First-principles data

PBEsol run on WTe2 (tungsten telluride), sheet finished: mean nearest-neighbour (NN) spacing = 2.713 Å, z_max − z_min of the atomic positions = 3.626 Å, lattice parameter a = 3.496 Å, mean bond length between the Te site and its 3 nearest neighbours = 2.713 Å
PBE run on Fe-Ni compound FeNi in R-3m, #166, in the FePd lattice finished: mean nearest-neighbour (NN) spacing = 2.684 Å, mean bond length between the Ni site and its 12 nearest neighbours = 2.703 Å
PBE run on Cd2B2O5 (cadmium pyroborate) in P-1, #2, +1.5% equibiaxial strain in (010), other strain components zero finished: mean nearest-neighbour (NN) spacing = 1.576 Å, minimum distance from Cd to its nearest neighbors = 2.257 Å, maximum first-shell bond length around cadmium = 2.575 Å
PBEsol run on Li-Cd-Bi compound LiCdBi in F-43m, #216, in the LiMgBi lattice finished: mean nearest-neighbour (NN) spacing = 2.925 Å, mean bond length between the Cd site and its 4 nearest neighbours = 2.925 Å
PBEsol run on Ruddlesden-Popper Sr2ZrO4 in I4/mmm, #139, uniaxial ε_[001] = -2.4%, ε_⊥ = 0 finished: mean nearest-neighbour (NN) spacing = 2.129 Å, minimum distance from Sr to its nearest neighbors = 2.309 Å, maximum first-shell bond length around strontium = 2.309 Å
PBEsol run on indium gallium antimonide InGa4Sb5 in R3m, #160, uniaxial ε_[0001] = -1.5%, ε_⊥ = 0 finished: mean nearest-neighbour (NN) spacing = 2.641 Å, minimum distance from Ga to its nearest neighbors = 2.620 Å, maximum first-shell bond length around gallium = 2.660 Å
PBEsol run on cubic BaCl2 in Fm-3m, +1.5% uniaxial strain along [001], other dimensions held finished: mean nearest-neighbour (NN) spacing = 3.151 Å, minimum distance from Cl to its nearest neighbors = 3.151 Å, maximum first-shell bond length around chlorine = 3.151 Å
PBEsol run on LaScGeI2, sheet finished: mean nearest-neighbour (NN) spacing = 2.961 Å, z_max − z_min of the atomic positions = 7.062 Å, lattice parameter a = 4.192 Å, mean bond length between the Sc site and its 6 nearest neighbours = 2.900 Å
PBEsol run on ZnO (zinc(II) oxide), sheet finished: mean nearest-neighbour (NN) spacing = 2.045 Å, z_max − z_min of the atomic positions = 2.279 Å, lattice parameter a = 2.891 Å, mean bond length between the Zn site and its 3 nearest neighbours = 2.045 Å
PBEsol run on beta-lithium aluminium hydride, uniaxial ε_[001] = +2%, ε_⊥ = 0 finished: mean nearest-neighbour (NN) spacing = 1.714 Å, minimum distance from Li to its nearest neighbors = 2.014 Å, maximum first-shell bond length around lithium = 2.152 Å
PBEsol run on Pb5S3Te2 in R-3m, +1.6% biaxial strain in the (0001) plane, other dimensions held finished: mean nearest-neighbour (NN) spacing = 3.048 Å, minimum distance from Te to its nearest neighbors = 3.220 Å, maximum first-shell bond length around tellurium = 3.223 Å
PBE run on antiperovskite Mn3AlC in Pm-3m, on the lattice of Mn3ZnC finished: mean nearest-neighbour (NN) spacing = 2.095 Å, mean bond length between the Al site and its 12 nearest neighbours = 2.736 Å
PBE run on KSrVO4 (potassium strontium vanadate) in Pnma, #62, +3% equibiaxial strain in (100), other strain components zero finished: mean nearest-neighbour (NN) spacing = 1.974 Å, minimum distance from Sr to its nearest neighbors = 2.610 Å, maximum first-shell bond length around strontium = 2.800 Å
PBEsol run on CdZrO3 (cadmium zirconate) in R3c, #161, +1% equibiaxial strain in (10-10), other strain components zero finished: mean nearest-neighbour (NN) spacing = 2.100 Å, minimum distance from Zr to its nearest neighbors = 2.063 Å, maximum first-shell bond length around zirconium = 2.182 Å
PBE+D3(BJ) run on niobium molybdenum sulfide NbMo3S8 in Imm2, #44, +2.4% equibiaxial strain in (010), other strain components zero finished: mean nearest-neighbour (NN) spacing = 2.426 Å, minimum distance from Nb to its nearest neighbors = 2.451 Å, maximum first-shell bond length around niobium = 2.466 Å
r²SCAN run on rock-salt ZrC in Fm-3m, +2.4% biaxial strain in the (110) plane, other dimensions held finished: mean nearest-neighbour (NN) spacing = 2.385 Å, minimum distance from C to its nearest neighbors = 2.385 Å, maximum first-shell bond length around carbon = 2.413 Å
PBE run on lithium copper indium selenide LiCuIn2Se4 in I-4, #82, -3.6% equibiaxial strain in (001), other strain components zero finished: mean nearest-neighbour (NN) spacing = 2.454 Å, minimum distance from Se to its nearest neighbors = 2.395 Å, maximum first-shell bond length around selenium = 2.603 Å
PBE run on indium gallium phosphide In3GaP4 in Cm, #8, +1% equibiaxial strain in (100), other strain components zero finished: mean nearest-neighbour (NN) spacing = 2.501 Å, minimum distance from In to its nearest neighbors = 2.550 Å, maximum first-shell bond length around indium = 2.622 Å
PBE run on yttrium indium nitride YIn2N3 in P-3m1, #164, in the YSc2N3 lattice finished: mean nearest-neighbour (NN) spacing = 2.321 Å, mean bond length between the In site and its 6 nearest neighbours = 2.318 Å
PBE run on molybdenum chromium germanide MoCr2Ge6 in C222, #21, in the MoCr2Si6 lattice finished: mean nearest-neighbour (NN) spacing = 2.484 Å, mean bond length between the Ge site and its 10 nearest neighbours = 2.559 Å
PBE run on Ta2NbCN2 in Imm2, #44, +2% equibiaxial strain in (001), other strain components zero finished: mean nearest-neighbour (NN) spacing = 2.118 Å, minimum distance from C to its nearest neighbors = 2.094 Å, maximum first-shell bond length around carbon = 2.234 Å
PBEsol run on monoclinic cobalt monogermanide, [010], [100] shear strain component = +3% finished: mean nearest-neighbour (NN) spacing = 2.355 Å, minimum distance from Co to its nearest neighbors = 2.332 Å, maximum first-shell bond length around cobalt = 2.695 Å
r²SCAN run on tantalum niobium oxide TaNbO5 in P2/m, #10, [001], [010] shear strain component = +2.25% finished: mean nearest-neighbour (NN) spacing = 1.933 Å, minimum distance from Nb to its nearest neighbors = 1.859 Å, maximum first-shell bond length around niobium = 2.094 Å
LDA run on beryllium hafnium aluminum antimonide Be2Hf2AlSb in P-6m2, #187, +1.6% equibiaxial strain in (0001), other strain components zero finished: mean nearest-neighbour (NN) spacing = 2.483 Å, minimum distance from Hf to its nearest neighbors = 2.856 Å, maximum first-shell bond length around hafnium = 2.941 Å